Compound, Symmetry, Case, Method, Remark, Result
AuAl, I4/mcm, "(110) surface, 12.3 Å film", HSE06, -, work function φ 4.26 eV
(110) SnPo surface, "F-43m, No. 216", 10.2 Å thick film, PBEsol, -, ionization energy 4.84 eV
SnGeO3, "R-3, No. 148", -, rev-vdW-DF2, -, average volume per atom 15.7 A^3/atom
In3GaSe4, "Pm, No. 6", "free-standing 2D crystal, number of layers: 1", LDA, -, conduction-band effective mass 0.16 m_0
(110) tantalum(IV) oxide surface, "I41/a, No. 88", 3.4 Å thick film, HSE06, -, work function φ 5.39 eV
ScPd6Sn2, "P-62m, No. 189", "neutral oxygen interstitial, 27-atom supercell", PBEsol, -, D(E) averaged from about 0.4 eV below to about 0.4 eV above EF 0.350 states/eV per atom
CsNaCd2Sb2, "P-3m1, No. 164", -, r2SCAN, -, D(E) averaged from about 0.4 eV below to about 0.4 eV above EF 0.110 states/eV per atom
(10-10) Mo2GaC MAX phase surface, "P63/mmc, No. 194", 5.3 Å thick film, PBEsol, -, surface energy γ 2.66 J m⁻²
Pd4Cu, "Fmmm, No. 69", -, MACE-MPA-0 (machine-learned potential), -, average volume per atom 14.9 A^3/atom
Ca2NiTe4O10Cl2, "P-1, No. 2", "bismuth atom occupying a tellurium lattice site (4-fold site), on 1 of 8 sublattice sites", PBEsol, -, net spin magnetisation per cell 3 Bohr magnetons; maximum local spin moment 1.395 Bohr magnetons
SrCaAuN, "P21/m, No. 11", "lead atom occupying a calcium lattice site, on 1 of 8 sublattice sites", r2SCAN, doubtful, substitutional energy 1.76 eV
TiSnS3Se, "Pm, No. 6", "free-standing 2D crystal, 2L", r²SCAN+D3(BJ), doubtful, ionization energy 6.30 eV
(10-10) WPt5 surface, "R32, No. 155", 4.2 Å thick film, LDA, -, D(E) averaged from about 0.2 eV below to about 0.2 eV above EF 0.896 states/eV per atom
(010) Pt2GeSi2 surface, "P21/m, No. 11", 3.6 Å thick film, PBEsol, -, work function φ 4.78 eV
ZrVO4, C2/m, "F substituting for O (site 2 of 4), 6.25% F", r²SCAN+D3(BJ), -, net spin magnetisation per cell 5 Bohr magnetons; maximum local spin moment 1.580 Bohr magnetons
(010) osmium ditelluride surface, "Pnnm, No. 58", 6.4 Å thick film, HSE06, -, ionization energy 5.20 eV
CsRbIn2O2, "Cm, No. 8", -, PBEsol, -, shear sound speed (polycrystalline) 1.636 km/s; Debye characteristic temperature from elastic data 183.4 K
Mg2CaZnO4, "Pmm2, No. 25", -, PET-OMAD-S+D3(BJ) (machine-learned potential), doubtful: the cell is unstable against strain in DFT, isotropic shear modulus μ (Hill approximation) 76.23 GPa; Hill Young's modulus EH 195.9 GPa; polycrystalline Poisson's ratio ν (Hill average) 0.285; longitudinal wave velocity of the polycrystalline aggregate 7.573 km/s; shear sound speed (polycrystalline) 4.154 km/s; Debye characteristic temperature from elastic data 634.8 K
In3Au, "Fm-3m, No. 225", -, WC, -, average volume per atom 23.0 A^3/atom
(10-11) μ-Nb6Ni7 surface, -, 4.1 Å thick film, r2SCAN, -, average nearest-neighbour interatomic distance 2.440 angstrom; slab thickness between the outermost nuclei 3.238 angstrom; minimum interatomic distance 2.373 angstrom
(010) zinc metatitanate surface, "Cmc21, No. 36", 6.8 Å thick film, HISS, -, ionization energy 7.88 eV
Mg5CuZn4, "P4/mmm, No. 123", -, PBEsol, -, D(E) averaged from about 0.4 eV below to about 0.4 eV above EF 0.293 states/eV per atom
Bi2Sb2S3Te3, "P2/m, No. 10", "free-standing 2D crystal, 3L", r²SCAN+D3(BJ), -, cleaving energy 0.29 J m⁻²
MgIn8, "I4/mmm, No. 139", "zinc atom occupying a magnesium lattice site, on 1 of 4 sublattice sites", PBEsol, doubtful, D(E) averaged from about 0.4 eV below to about 0.4 eV above EF 0.463 states/eV per atom